Computed values

At the PBEsol level, Pb2CdHg3Se2Te4 (Cm) shows a hole effective mass mh* harmonically averaged over directions of 0.548 m_e and a mixing energy relative to PbCd2SeTe2 and PbHg2SeTe2 in the Cm structure of 4.060 meV atom⁻¹.